Calculated properties

Task: estimate the r2SCAN result for monoclinic TiNb4C4(10-1) surface (C2/m).
Answer: vacuum work function 3.89 eV